r²SCAN run on AlGaFe in Pmmm finished: E_form of the lowest-energy stoichiometric antisite pair = -0.10 eV
r²SCAN run on Tc7Fe3 in P21 finished: E_form of the lowest-energy stoichiometric antisite pair = 0.09 eV
r²SCAN run on CuSbTe in Pnma finished: E_form of the lowest-energy stoichiometric antisite pair = 0.96 eV
r²SCAN run on Mn₃As in Cmcm, elements: metals finished: E_form of the lowest-energy stoichiometric antisite pair = 0.45 eV